Calculations on lonsdaleite silicon with Tersoff (force field) yield a C44 of 45.40 GPa, a Poisson's ratio νH in the Hill approximation of 0.274, a Vickers hardness HV from an empirical formula of 7.847 GPa, a longitudinal wave velocity of the polycrystalline aggregate of 8.473 km/s, a vt (polycrystal) of 4.725 km/s and a Debye temperature from elastic constants of 576.7 K. Experiment gives Si (Fd-3m) a longitudinal speed of sound of 8.95 km/s (298 K, isotropic average from elastic moduli) and a transverse speed of sound of 5.34 km/s. Experiment gives Si (amorphous) a Poisson's ratio of 0.22 (298 K). Experiment gives Si (diamond, Fd-3m) a Knoop hardness of 1150 kgf/mm², or 11.28 GPa (300 K). Experiment gives Si (phase not stated) a Debye temperature of 645 K (low temperature limit).
Calculations on CdMnO₂ (R3̄m) ((0001) in-plane biaxial strain of +2.4%, no out-of-plane cell relaxation) with AM05 (remark: doubtful) yield a near-Fermi-level density of states (DOS, window half-width ≈ 0.2 eV) of 0.156 states/eV per atom and a degree of spin polarisation around EF of 85.23 %.
With PBE+U, we obtain for Al₂CuInO₄ (P6̄m2) a calculated energy gap of 0.0 eV.
Calculations on Mo₂S₃Se₃V (P3m1) (in the NbMo₂S₃Se₃ lattice) with LAK yield a net magnetization of 0.1 Bohr magnetons per atom.
With MACE-MPA-0 (machine-learned potential), we obtain for LaSnAlTiO6 (F-43m) (remark: without LO-TO splitting) a highest optical phonon frequency at Γ of 769 1/cm.
Calculations on SeSnTeZn (Pm) with PBEsol yield an average distance from the Zn site to its first coordination shell of 2.394 angstrom.
With B3PW91, we obtain for cubic aluminum antimonide (in the GaSb lattice) a calculated energy gap of 2.3 eV. Experimentally, unstrained AlSb (F-43m) has a band gap of 1.6 eV (300 K).
Calculations on CuNiV₆ (Pm3̄) with MACE-MPA-0 (machine-learned potential) yield a volume of 13 Å3/atom.